otherwise H-covered Si(110), reaction SiH2Cl* + H* → SiH2* + HCl(g) (elimination from an adsorbed fragment; the group's Cl leaves with the other site's H, and its Si atom bonds to that site) at two bonded surface atoms (Si-SiH2Cl and Si-H), 1.25 nm² cell
functional: transition-state theory on r²SCAN+rVV10
remark: not checked against measurements; a lower path may exist
log10 of the rate constant of crossing the barrier in s⁻¹ (400 °C): -7.2
log10 of the rate constant of crossing the barrier in s⁻¹ (600 °C): -2.4
log10 of the rate constant of crossing the barrier in s⁻¹ (800 °C): 0.5
log10 of the rate constant of crossing the barrier in s⁻¹ (1000 °C): 2.6